DFT results

PBEsol predicts that Ag1 C2 Pd1 (R$\bar{3}$m, no. 166) has a θ$_{D}$ from the mean sound velocity of 290.0 K.

PBEsol predicts that Mg3 Te7 Zn4 (R3m, no. 160) has a θ$_{D}$ from the mean sound velocity of 199.7 K.

PET-OMAD-S+D3(BJ) (machine-learned potential) predicts that Ag1 Hg1 P1 Se4 (Pc, no. 7) has a θ$_{D}$ from the mean sound velocity of 197.7 K.

LDA predicts that La1 P4 Sn3 (Pm$\bar{3}$m, no. 221) has a θ$_{D}$ from the mean sound velocity of 300.9 K.

HSE06 gives TiNbMoSi (P4mm) a θ$_{D}$ from the mean sound velocity of 477.6 K.

LDA predicts that Li1 O2 Ta1 (P6$_{3}$/mmc, no. 194) has a θ$_{D}$ from the mean sound velocity of 551.3 K.

PET-OMat-S (machine-learned potential) gives Al1 Ga3 N2 P1 Sb1 (Cm, no. 8) a θ$_{D}$ from the mean sound velocity of 335.4 K.

PET-MAD-S 1.6 (machine-learned potential) predicts that Al2 As3 Ga1 (Cmc2$_{1}$, no. 36) has a θ$_{D}$ from the mean sound velocity of 358.3 K.